Relaxed structures from a DFT study of interstitial H near the interface of Si3N4 on Si(111)

They can include metastable forms and reference structures, such as a clean host or a free molecule. Learned potentials proposed many of the starting structures, and made any amorphous part.

A periodic cell (H26N83Si172, charge +1), relaxed in r2SCAN:
281
Lattice="11.5491 0 0 0 13.3358 0 -0.9832 0.6514 26.3475" pbc="T T T"
Si 7.44 6.517 0.436
Si 1.615 3.394 0.487
Si 11.144 6.69 0.453
Si 3.621 6.935 0.555
Si 1.793 10.189 0.647
Si 11.225 0.316 0.727
Si 5.281 3.603 0.696
Si 5.691 10.216 0.709
Si 3.493 0.191 0.77
Si 9.324 10.248 0.913
Si 9.345 3.393 0.996
Si 7.495 0.188 1.142
Si 1.648 5.698 1.161
Si 11.32 9.009 1.235
Si 7.481 8.864 1.375
Si 3.69 9.108 1.447
Si 5.456 5.773 1.499
Si 1.575 12.4 1.488
Si 5.469 12.414 1.542
Si 3.487 2.389 1.567
Si 7.261 2.481 1.598
Si 9.329 5.673 1.584
Si 11.326 2.418 1.71
Si 9.437 12.426 1.798
Si 1.673 5.716 3.646
Si 11.329 9.026 3.699
Si 7.462 8.996 3.777
Si 3.645 9.067 3.805
Si 3.566 2.383 3.912
Si 7.393 2.426 3.933
Si 9.367 5.73 3.917
Si 5.555 5.776 3.853
Si 1.635 12.4 3.859
Si 5.492 12.415 3.881
Si 11.302 2.385 4.016
Si 9.431 12.397 4.077
Si 3.596 4.638 4.544
Si 1.698 7.924 4.522
Si 11.329 4.632 4.632
Si 9.408 7.963 4.615
Si 3.577 11.282 4.608
Si 7.428 11.258 4.598
Si 1.665 1.265 4.736
Si 5.495 1.291 4.704
Si 9.33 1.309 4.745
Si 7.439 4.632 4.7
Si 5.537 7.975 4.665
Si 11.335 11.215 4.682
Si 3.919 4.791 6.876
Si 1.696 7.919 6.913
Si 5.51 1.284 7.049
Si 7.478 4.638 7.042
Si 11.24 4.644 6.996
Si 9.387 7.948 6.978
Si 5.556 8 7.018
Si -0.24 11.248 7.02
Si 3.594 11.28 6.951
Si 7.421 11.29 6.971
Si 1.65 1.193 7.079
Si 9.33 1.282 7.091
H 2.685 4.037 7.545
Si 1.693 10.147 7.723
Si 9.346 10.172 7.72
Si -0.227 6.845 7.774
Si 3.635 6.895 7.816
Si 7.45 6.854 7.802
Si 5.509 10.216 7.809
Si 3.614 13.468 7.817
Si 5.61 3.495 7.877
Si 9.351 3.49 7.881
Si 7.402 13.492 7.876
Si 11.25 13.475 7.858
Si 1.332 3.328 7.993
Si 1.687 10.172 10.045
Si 9.345 10.173 10.041
Si -0.24 6.819 10.117
Si 7.418 6.831 10.149
Si 3.626 13.45 10.147
Si 3.631 6.777 10.184
Si 5.494 10.185 10.171
Si -0.269 13.534 10.229
Si 1.606 3.495 10.323
Si 5.561 3.517 10.264
Si 9.333 3.477 10.259
Si 7.393 13.48 10.27
Si -0.257 9.078 10.723
Si 3.606 2.346 10.836
Si 3.555 9.021 10.846
Si 9.352 5.737 10.884
Si 7.442 9.064 10.85
Si 1.685 12.385 10.886
Si 9.358 12.355 10.898
Si 1.672 5.761 11.019
Si 5.554 5.726 11.124
Si 5.47 12.354 11.131
Si 7.433 2.342 11.18
Si -0.323 2.412 11.17
Si -0.278 9.079 13.01
Si 3.601 2.348 13.133
Si 9.353 5.806 13.201
Si 3.476 9.043 13.159
Si 7.396 9.08 13.168
Si 9.376 12.34 13.22
Si 1.668 12.447 13.22
Si 1.775 5.806 13.409
Si -0.31 2.569 13.591
Si 5.594 5.733 13.569
Si 5.4 12.314 13.569
Si 7.463 2.305 13.656
Si 9.363 8.048 13.883
Si -0.203 11.25 13.895
Si 1.658 1.36 14.034
Si 5.433 8.088 14.01
Si 7.448 11.242 14.038
Si 3.64 4.476 14.091
Si 1.527 8.063 14.084
Si -0.255 5.037 14.213
Si 3.386 11.121 14.182
Si 9.528 1.061 14.308
Si 5.31 1.209 14.345
Si 7.635 4.656 14.35
H 7.635 11.031 15.505
N 9.68 8.225 15.598
N 5.386 8.692 15.631
N 0.15 11.221 15.631
N 1.949 1.444 15.74
N 3.521 3.872 15.69
H 7.085 2.147 15.792
N -0.544 5.872 15.823
N 1.037 8.43 15.802
N 3 10.452 15.818
N 9.846 13.577 15.858
N 8.092 4.811 16.042
H 9.358 9.11 15.98
N 4.771 1.228 16.071
H 6.136 8.343 16.226
Si 3.334 2.236 16.318
Si -0.424 7.617 16.322
Si 1.33 10.106 16.33
H 1.531 0.765 16.384
Si 9.72 5.006 16.644
Si 4.303 9.57 16.634
H -0.296 3.176 16.673
Si -0.581 12.395 16.666
N 7.15 2.249 16.804
N 10.273 3.38 16.838
Si 8.764 13.352 17.198
Si 7.099 3.94 17.264
Si 4.019 4.394 17.277
N 7.043 13.008 17.262
Si 5.943 1.148 17.377
N 5.625 4.622 17.499
H 3.224 7.628 17.513
H 8.191 7.845 17.538
H 3.52 12.432 17.577
H 1.985 5.424 17.673
N 5.221 10.571 17.676
N 9.673 11.901 17.665
N 0.652 13.058 17.733
N 3.656 8.505 17.796
N 3.251 2.871 17.894
N 2.928 5.528 18.035
N 0.996 10.402 18.027
Si 6.615 11.501 18.037
N 10.844 8.154 18.05
H 0.31 0.558 18.203
N 9.591 5.8 18.168
Si 9.641 2.71 18.275
N 9.386 1.037 18.428
Si 9.281 7.424 18.409
N 7.853 10.357 18.53
N 3.223 12.162 18.511
N 8.169 3.607 18.638
Si 1.558 11.939 18.715
H 10.123 5.375 18.92
N 5.133 1.431 19.015
Si 0.091 9.337 19.044
H 0.165 3.503 19.139
Si 9.248 11.209 19.139
Si 4.457 11.156 19.178
Si 4.44 8.374 19.303
N -0.595 2.894 19.416
N 6.133 8.114 19.368
H 7.339 1.067 19.545
Si 3.758 2.549 19.454
N 5.891 12.066 19.482
Si 3.076 5.571 19.746
Si 7.348 9.253 19.681
Si 8.701 0.664 19.942
H 1.647 1.683 19.921
N 8.481 7.774 19.999
N 10.349 10.154 20.009
Si 7.791 4.178 20.171
N 3.714 7.116 20.15
Si 5.588 13.583 20.171
N 4.061 4.152 20.272
N 6.604 5.412 20.283
N 4.132 9.812 20.265
N 8.601 12.326 20.313
N 1.188 8.998 20.358
N 1.51 11.967 20.448
N 2.439 1.967 20.493
N 1.522 6.105 20.53
Si 6.83 7.011 20.467
Si 2.206 7.683 20.829
H 9.086 7.875 20.823
N 9.286 4.518 20.931
Si 10.382 3.156 20.989
N 9.18 1.814 21.153
N 6.775 3.236 21.23
Si 5.505 4.408 21.218
N 7.207 9.935 21.219
N 4.376 12.958 21.269
Si 1.367 10.487 21.374
N 6.576 0.653 21.569
Si 2.774 12.508 21.623
Si 7.747 11.55 21.715
N 0.336 3.91 21.781
Si 10.216 10.105 21.786
Si 0.664 5.571 21.899
Si 7.617 1.961 21.968
Si 3.775 9.645 22.036
N 6.53 7.356 22.14
Si 2.072 1.953 22.205
N 2.747 10.932 22.341
N 2.736 8.253 22.375
Si 9.43 5.038 22.518
N -0.839 6.209 22.516
Si 6.608 8.975 22.55
N 0.153 10.438 22.52
N 9.126 11.172 22.606
Si 5.495 13.139 22.573
N 9.612 8.7 22.76
N 2.424 13.671 22.774
N 5.185 4.989 22.865
N 6.538 11.893 23.012
H 2.607 5.483 23.1
N 5.084 9.549 23.07
N 0.598 1.918 23.189
N 3.333 2.692 23.244
N 8.054 5.505 23.313
N 1.686 5.882 23.284
N 9.956 3.627 23.415
Si 6.456 6.113 23.38
Si 0.103 3.525 23.486
Si 10.489 7.478 23.644
N 7.816 1.91 23.666
Si 1.978 7.544 23.771
Si 8.911 9.926 23.795
Si 3.303 1.075 24.026
Si 4.391 3.854 23.994
N 4.968 13.912 24.015
N 0.43 8.21 24.138
N 7.293 9.534 24.088
Si 5.95 10.656 24.072
Si 0.203 9.949 24.176
Si 6.361 1.535 24.557
Si 9.125 2.675 24.584
Si 0.589 1.707 24.895
N 5.607 2.995 24.872
N 10.183 10.18 24.91
Si 8.355 5.703 24.991
H 3.917 7.973 24.954
H 2.05 11.19 24.962
N 6.734 6.454 25.145
N 9.684 6.875 25.123
N 0.641 3.487 25.163
H 6.296 3.674 25.195
N 2.971 7.664 25.165
H 4.946 12.263 25.211
H 3.325 5.544 25.317
N 1.149 10.838 25.262
H 10.147 11.123 25.281
N 2.166 0.994 25.384
N 10.352 1.47 25.351
N 3.862 4.687 25.387
N 5.059 11.26 25.375
N 8.537 4.041 25.597
H 7.669 13.329 25.593
H 8.144 11.297 25.828
N 7.077 0.77 25.859

A periodic cell (H26N83Si172, charge +1), relaxed in r2SCAN:
281
Lattice="11.5491 0 0 0 13.3358 0 -0.9832 0.6514 26.3475" pbc="T T T"
Si 7.431 6.506 0.444
Si 1.611 3.39 0.486
Si 11.14 6.684 0.457
Si 3.615 6.924 0.557
Si 1.789 10.183 0.647
Si 11.221 0.31 0.725
Si 5.276 3.601 0.694
Si 5.685 10.202 0.702
Si 3.487 0.186 0.768
Si 9.318 10.237 0.914
Si 9.344 3.388 0.997
Si 7.492 0.182 1.142
Si 1.642 5.69 1.168
Si 11.316 9.002 1.237
Si 7.475 8.851 1.374
Si 3.684 9.097 1.446
Si 5.443 5.763 1.515
Si 1.57 12.393 1.485
Si 5.464 12.4 1.524
Si 3.485 2.386 1.563
Si 7.258 2.477 1.597
Si 9.323 5.667 1.589
Si 11.324 2.41 1.71
Si 9.433 12.416 1.795
Si 1.667 5.692 3.653
Si 11.325 9.012 3.701
Si 3.635 9.047 3.803
Si 7.453 8.975 3.777
Si 3.54 2.394 3.907
Si 7.404 2.423 3.936
Si 9.357 5.715 3.924
Si 5.513 5.757 3.876
Si 1.627 12.39 3.854
Si 5.487 12.378 3.859
Si 11.306 2.382 4.017
Si 9.43 12.384 4.073
Si 1.688 7.904 4.527
Si 5.485 1.276 4.627
Si 3.57 4.629 4.617
Si 11.319 4.627 4.648
Si 9.401 7.95 4.615
Si 7.429 11.237 4.591
Si 3.565 11.263 4.6
Si 1.664 1.249 4.737
Si 9.337 1.297 4.74
Si 7.414 4.632 4.699
Si 5.525 7.96 4.67
Si 11.333 11.203 4.681
Si 5.511 0.909 6.921
Si 1.675 7.909 6.921
Si 3.576 11.218 6.942
Si -0.253 4.599 7.013
Si 3.535 4.654 7.004
Si 7.502 4.664 7.039
Si 9.399 7.942 6.978
Si 5.518 7.956 7.022
Si 7.428 11.226 6.964
Si -0.232 11.276 7.019
Si 1.674 1.273 7.078
Si 9.343 1.284 7.084
H 5.49 2.328 7.648
Si 1.669 10.127 7.726
Si 9.373 10.163 7.721
Si -0.235 6.812 7.766
Si 3.591 6.849 7.815
Si 7.449 6.878 7.807
Si 5.499 10.176 7.808
Si 3.546 13.393 7.818
Si -0.262 13.515 7.849
Si 1.651 3.503 7.866
Si 9.368 3.489 7.882
Si 7.465 13.419 7.886
Si 5.53 3.881 7.999
Si 1.691 10.187 10.047
Si 9.356 10.187 10.042
Si -0.229 6.825 10.112
Si 3.644 13.465 10.148
Si 1.643 3.53 10.238
Si 3.622 6.801 10.185
Si 7.425 6.843 10.157
Si 5.499 10.188 10.171
Si -0.253 13.56 10.218
Si 9.356 3.488 10.255
Si 5.568 3.562 10.344
Si 7.395 13.486 10.279
Si -0.249 9.085 10.724
Si 3.606 2.368 10.833
Si 9.361 5.748 10.884
Si 3.557 9.037 10.851
Si 7.452 9.077 10.852
Si 1.693 12.403 10.883
Si 9.377 12.374 10.893
Si 1.682 5.765 11.023
Si -0.276 2.445 11.133
Si 5.477 12.356 11.132
Si 7.46 2.359 11.178
Si 5.549 5.779 11.161
Si -0.273 9.086 13.01
Si 3.608 2.355 13.131
Si 9.359 5.813 13.201
Si 3.479 9.053 13.163
Si 7.403 9.089 13.168
Si 9.385 12.352 13.215
Si 1.674 12.457 13.218
Si 1.778 5.813 13.409
Si -0.294 2.582 13.566
Si 5.596 5.753 13.597
Si 5.406 12.321 13.571
Si 7.473 2.313 13.657
Si 9.369 8.056 13.883
Si -0.196 11.258 13.892
Si 1.664 1.369 14.031
Si 5.439 8.105 14.019
Si 7.457 11.253 14.034
Si 3.642 4.485 14.092
Si 1.532 8.069 14.085
Si -0.249 5.043 14.212
Si 3.389 11.13 14.184
Si 9.541 1.074 14.303
Si 5.316 1.217 14.343
Si 7.64 4.667 14.352
H 7.649 11.046 15.502
N 9.684 8.231 15.598
N 5.398 8.722 15.633
N 0.153 11.229 15.628
N 1.951 1.448 15.738
N 3.522 3.875 15.689
H 7.085 2.151 15.791
N -0.54 5.877 15.824
N 1.04 8.437 15.803
N 3.002 10.463 15.82
N 9.851 13.587 15.855
N 8.097 4.816 16.044
H 9.363 9.116 15.981
N 4.775 1.234 16.069
H 6.157 8.388 16.226
Si 3.335 2.24 16.317
Si -0.42 7.622 16.322
Si 1.331 10.113 16.33
H 1.533 0.768 16.38
Si 9.726 5.009 16.645
Si 4.303 9.582 16.637
H -0.294 3.176 16.671
Si -0.579 12.402 16.664
N 7.154 2.252 16.803
N 10.277 3.383 16.837
Si 8.766 13.359 17.194
Si 7.102 3.944 17.263
Si 4.021 4.397 17.277
N 7.044 13.012 17.262
Si 5.945 1.152 17.376
N 5.628 4.624 17.497
H 3.225 7.634 17.509
H 8.195 7.846 17.537
H 3.521 12.437 17.582
H 1.987 5.428 17.671
N 5.22 10.579 17.682
N 9.673 11.906 17.661
N 0.653 13.063 17.733
N 3.658 8.51 17.794
N 3.253 2.874 17.893
N 2.929 5.531 18.034
N 0.996 10.407 18.027
Si 6.616 11.506 18.039
N 10.846 8.157 18.05
H 0.314 0.565 18.201
N 9.596 5.801 18.17
Si 9.644 2.714 18.275
N 9.386 1.041 18.427
Si 9.284 7.426 18.409
N 7.854 10.36 18.529
N 3.224 12.167 18.515
N 8.171 3.61 18.638
Si 1.559 11.944 18.716
H 10.126 5.376 18.923
N 5.134 1.434 19.014
Si 0.092 9.34 19.043
H 0.167 3.505 19.142
Si 9.249 11.213 19.136
Si 4.458 11.162 19.183
Si 4.44 8.377 19.302
N -0.594 2.896 19.416
N 6.133 8.115 19.366
H 7.339 1.07 19.546
Si 3.758 2.551 19.453
N 5.894 12.07 19.486
Si 3.075 5.574 19.745
Si 7.349 9.254 19.679
Si 8.701 0.666 19.941
H 1.649 1.681 19.92
N 8.482 7.775 19.998
N 10.349 10.157 20.007
N 3.712 7.119 20.149
Si 7.791 4.179 20.171
Si 5.588 13.587 20.171
N 4.06 4.155 20.271
N 6.603 5.413 20.281
N 4.132 9.814 20.266
N 8.602 12.328 20.311
N 1.188 9.001 20.357
N 1.508 11.97 20.448
N 2.439 1.97 20.492
N 1.521 6.107 20.53
Si 6.83 7.012 20.465
Si 2.205 7.685 20.829
H 9.085 7.877 20.822
N 9.285 4.52 20.932
Si 10.381 3.158 20.989
N 9.179 1.816 21.153
N 6.775 3.238 21.23
Si 5.505 4.41 21.217
N 7.207 9.936 21.217
N 4.375 12.959 21.268
Si 1.366 10.489 21.374
N 6.574 0.656 21.571
Si 2.773 12.51 21.623
Si 7.747 11.551 21.713
N 0.335 3.911 21.782
Si 10.216 10.106 21.785
Si 0.663 5.572 21.899
Si 7.616 1.962 21.968
Si 3.773 9.645 22.035
N 6.531 7.354 22.139
Si 2.071 1.954 22.204
N 2.747 10.933 22.341
N 2.734 8.254 22.376
Si 9.428 5.039 22.52
N -0.841 6.209 22.517
Si 6.608 8.974 22.546
N 0.152 10.438 22.52
N 9.125 11.173 22.604
Si 5.494 13.139 22.573
N 9.611 8.7 22.76
N 2.423 13.672 22.773
N 5.183 4.989 22.864
N 6.536 11.893 23.009
H 2.604 5.482 23.102
N 5.084 9.547 23.067
N 0.596 1.918 23.187
N 3.332 2.693 23.244
N 8.051 5.505 23.315
N 1.684 5.882 23.285
N 9.954 3.627 23.416
Si 6.453 6.113 23.381
Si 0.101 3.526 23.486
Si 10.486 7.478 23.646
N 7.814 1.911 23.667
Si 1.976 7.543 23.772
Si 8.909 9.926 23.794
Si 3.301 1.076 24.026
Si 4.39 3.855 23.994
N 4.966 13.911 24.015
N 0.428 8.209 24.138
N 7.293 9.533 24.085
Si 5.949 10.654 24.068
Si 0.201 9.948 24.175
Si 6.359 1.535 24.557
Si 9.123 2.675 24.584
Si 0.586 1.706 24.893
N 5.604 2.994 24.872
N 10.181 10.18 24.909
Si 8.351 5.702 24.994
H 3.913 7.973 24.959
H 2.046 11.191 24.963
N 6.728 6.45 25.149
N 9.68 6.874 25.125
N 0.638 3.485 25.162
H 6.293 3.673 25.197
N 2.969 7.658 25.167
H 4.939 12.255 25.209
N 10.349 1.468 25.35
H 3.335 5.551 25.315
N 1.147 10.835 25.263
H 10.145 11.122 25.283
N 2.163 0.993 25.382
N 3.862 4.689 25.386
N 5.055 11.253 25.371
N 8.534 4.039 25.598
H 7.669 13.33 25.593
H 8.136 11.288 25.829
N 7.075 0.771 25.86

A periodic cell (H26N83Si172, charge +1), relaxed in r2SCAN:
281
Lattice="11.5491 0 0 0 13.3358 0 -0.9832 0.6514 26.3475" pbc="T T T"
Si 7.423 6.507 0.442
Si 1.606 3.39 0.484
Si 11.135 6.684 0.454
Si 3.609 6.925 0.556
Si 1.783 10.184 0.647
Si 11.215 0.31 0.721
Si 5.269 3.6 0.692
Si 5.679 10.208 0.704
Si 3.483 0.188 0.764
Si 9.312 10.237 0.913
Si 9.337 3.387 0.991
Si 7.485 0.182 1.137
Si 1.637 5.69 1.165
Si 11.31 9.001 1.238
Si 7.467 8.854 1.373
Si 3.678 9.098 1.444
Si 5.437 5.762 1.515
Si 1.565 12.395 1.482
Si 5.458 12.406 1.532
Si 3.479 2.385 1.562
Si 7.252 2.477 1.592
Si 9.316 5.667 1.583
Si 11.318 2.411 1.707
Si 9.427 12.418 1.791
Si 1.663 5.69 3.648
Si 11.318 9.013 3.7
Si 3.628 9.049 3.801
Si 7.444 8.979 3.775
Si 3.549 2.388 3.904
Si 7.381 2.416 3.929
Si 5.506 5.747 3.876
Si 9.348 5.714 3.917
Si 1.623 12.392 3.851
Si 5.478 12.399 3.869
Si 11.298 2.378 4.014
Si 9.42 12.387 4.07
Si 1.684 7.902 4.52
Si 3.558 4.621 4.616
Si 11.311 4.626 4.635
Si 9.393 7.949 4.607
Si 7.416 11.243 4.586
Si 3.563 11.266 4.595
Si 1.663 1.253 4.732
Si 5.477 1.276 4.68
Si 9.323 1.3 4.734
Si 7.413 4.625 4.695
Si 5.518 7.954 4.659
Si 11.325 11.205 4.673
Si 1.685 7.904 6.915
Si 3.583 11.264 6.937
Si 5.507 1.248 7.024
Si -0.261 4.606 7
Si 3.564 4.601 7.005
Si 7.454 4.616 7.039
Si 9.377 7.936 6.971
Si 5.51 7.96 7.011
Si -0.239 11.262 7.011
Si 7.409 11.265 6.959
Si 1.669 1.262 7.075
Si 9.334 1.274 7.081
Si -0.241 6.818 7.749
Si 1.682 10.136 7.707
Si 9.347 10.167 7.703
Si 1.641 3.5 7.834
Si 5.524 3.493 7.769
Si 9.359 3.488 7.85
Si 3.603 6.811 7.785
Si 7.425 6.842 7.771
Si 5.491 10.185 7.789
Si -0.27 13.504 7.832
Si 3.596 13.454 7.785
Si 7.406 13.474 7.852
Si 1.662 10.171 10.028
Si 9.36 10.169 10.024
Si 5.571 3.127 10.097
Si -0.235 6.798 10.096
Si 7.461 6.856 10.118
Si 3.608 13.389 10.116
Si 1.634 3.513 10.206
Si 9.349 3.47 10.224
Si 3.574 6.836 10.155
Si 5.492 10.184 10.151
Si 7.404 13.435 10.246
Si -0.264 13.549 10.201
Si -0.26 9.052 10.716
Si 3.539 2.268 10.834
Si 3.539 9.061 10.847
Si 7.448 9.085 10.844
H 5.405 4.528 10.857
Si 9.36 5.721 10.883
Si 9.382 12.347 10.886
Si 1.659 12.369 10.878
Si 1.677 5.741 11.021
Si -0.283 2.436 11.123
Si 5.469 12.345 11.122
Si 7.499 2.285 11.181
Si 5.541 6.071 11.243
Si -0.275 9.088 13.002
Si 3.614 2.354 13.127
Si 9.36 5.814 13.197
Si 3.471 9.059 13.161
Si 7.408 9.096 13.162
Si 9.381 12.351 13.207
Si 1.667 12.457 13.211
Si 1.769 5.816 13.405
Si -0.299 2.58 13.558
Si 5.594 5.78 13.647
Si 5.4 12.314 13.561
Si 7.465 2.305 13.66
Si 9.37 8.057 13.879
Si -0.202 11.26 13.891
Si 1.662 1.372 14.025
Si 5.439 8.139 14.031
Si 7.455 11.257 14.031
Si 3.63 4.489 14.082
Si 1.526 8.071 14.083
Si -0.253 5.039 14.214
Si 3.381 11.135 14.184
Si 9.54 1.071 14.3
Si 5.312 1.207 14.341
Si 7.649 4.666 14.35
H 7.645 11.045 15.498
N 9.68 8.229 15.594
N 5.405 8.761 15.637
N 0.144 11.226 15.627
N 1.948 1.449 15.731
N 3.524 3.874 15.677
H 7.074 2.152 15.788
N -0.542 5.876 15.823
N 1.036 8.437 15.8
N 2.993 10.469 15.819
N 9.846 13.586 15.852
N 8.101 4.812 16.04
H 9.356 9.112 15.979
N 4.772 1.231 16.065
H 6.174 8.443 16.225
Si 3.334 2.239 16.31
Si -0.424 7.622 16.322
Si 1.324 10.115 16.33
H 1.529 0.77 16.374
Si 9.728 5.007 16.649
Si 4.295 9.597 16.643
H -0.292 3.176 16.679
Si -0.585 12.401 16.663
N 7.147 2.253 16.799
N 10.277 3.381 16.84
Si 8.761 13.36 17.193
Si 7.1 3.944 17.259
Si 4.018 4.4 17.268
N 7.039 13.013 17.259
Si 5.94 1.152 17.375
N 5.626 4.632 17.478
H 3.219 7.641 17.504
H 8.193 7.847 17.535
H 3.518 12.441 17.584
H 1.983 5.43 17.664
N 5.212 10.588 17.687
N 9.667 11.907 17.659
N 0.649 13.064 17.729
N 3.653 8.515 17.79
N 3.253 2.878 17.883
N 2.926 5.534 18.025
N 10.841 8.159 18.046
N 0.991 10.409 18.025
Si 6.611 11.51 18.041
H 0.309 0.566 18.197
N 9.593 5.803 18.17
Si 9.64 2.713 18.278
N 9.38 1.041 18.426
Si 9.28 7.427 18.41
N 7.848 10.361 18.526
N 3.219 12.172 18.517
N 8.166 3.611 18.635
Si 1.554 11.946 18.715
H 10.097 5.369 18.936
N 5.127 1.437 19.009
Si 0.087 9.342 19.043
H 0.159 3.506 19.15
Si 9.243 11.214 19.135
Si 4.453 11.169 19.191
Si 4.435 8.382 19.299
Si 3.752 2.556 19.448
N -0.601 2.894 19.421
N 6.128 8.117 19.362
H 7.332 1.068 19.542
N 5.892 12.076 19.487
Si 3.07 5.577 19.738
Si 7.343 9.256 19.677
Si 8.693 0.667 19.941
H 1.648 1.67 19.916
N 8.477 7.776 19.996
N 10.343 10.157 20.005
N 3.707 7.122 20.142
Si 7.785 4.181 20.169
Si 5.581 13.592 20.171
N 4.056 4.159 20.262
N 6.596 5.415 20.274
N 4.127 9.817 20.265
N 8.596 12.329 20.309
N 1.184 9.002 20.354
N 1.5 11.971 20.446
N 2.433 1.976 20.485
N 1.517 6.108 20.525
Si 6.823 7.013 20.463
Si 2.2 7.686 20.827
H 9.078 7.878 20.822
N 9.28 4.523 20.927
Si 10.374 3.158 20.996
N 9.169 1.817 21.15
N 6.769 3.241 21.226
Si 5.499 4.412 21.214
N 7.2 9.937 21.214
N 4.367 12.957 21.262
Si 1.36 10.49 21.373
N 6.564 0.661 21.569
Si 2.766 12.511 21.621
Si 7.74 11.55 21.712
N 0.333 3.913 21.778
Si 10.21 10.105 21.784
Si 0.659 5.574 21.896
Si 7.608 1.965 21.968
Si 3.767 9.647 22.036
N 6.523 7.356 22.135
Si 2.064 1.959 22.2
N 2.74 10.935 22.339
N 2.729 8.255 22.373
Si 9.422 5.042 22.516
N 10.704 6.211 22.513
Si 6.602 8.975 22.546
N 0.146 10.438 22.517
N 9.12 11.173 22.602
Si 5.486 13.139 22.57
N 9.605 8.7 22.756
N 2.416 13.676 22.766
N 5.176 4.991 22.859
N 6.53 11.895 23.005
H 2.6 5.483 23.098
N 5.078 9.55 23.066
N 0.589 1.92 23.182
N 3.325 2.695 23.237
N 8.046 5.508 23.311
N 1.68 5.884 23.28
N 9.948 3.623 23.403
Si 6.447 6.114 23.379
Si 0.096 3.527 23.483
Si 10.481 7.478 23.644
N 7.808 1.91 23.663
Si 1.972 7.544 23.77
Si 8.904 9.926 23.792
Si 3.293 1.078 24.022
Si 4.383 3.856 23.991
N 4.957 13.912 24.01
N 0.423 8.21 24.133
N 7.287 9.534 24.082
Si 5.943 10.657 24.068
Si 0.196 9.949 24.174
Si 6.352 1.534 24.554
Si 9.118 2.674 24.579
Si 0.579 1.706 24.889
N 5.599 2.995 24.865
N 10.176 10.178 24.906
Si 8.346 5.704 24.992
H 3.91 7.967 24.958
H 2.042 11.189 24.964
N 6.722 6.451 25.145
N 9.675 6.875 25.12
N 0.63 3.486 25.157
H 6.285 3.672 25.195
N 2.964 7.659 25.165
H 4.938 12.26 25.211
N 10.343 1.468 25.344
H 3.325 5.549 25.312
N 1.141 10.835 25.261
H 10.139 11.117 25.287
N 2.156 0.994 25.377
N 3.856 4.689 25.382
N 5.05 11.257 25.37
N 8.532 4.04 25.591
H 7.663 13.328 25.587
H 8.132 11.285 25.826
N 7.067 0.766 25.854
